Calculated properties

When half-Heusler LiMgAs is calculated with AFQMC on the volume (with the RPA's size correction), the bulk modulus K calculated with AFQMC is 50.5 GPa, the AFQMC atomic volume is 19.51 Å3/atom and the AFQMC volume correction is -0.1 %. We ran AFQMC on the volume (with the RPA's size correction) on chalcopyrite-type CuPN2 and found that its bulk modulus K calculated with AFQMC is 232.8 GPa, its AFQMC atomic volume is 9.60 Å3/atom and its AFQMC volume correction is 0.3 %.